{"formula": "NiCa", "sg": "Cmcm", "xc": "r²SCAN", "average volume per atom [A^3/atom]": 21.8}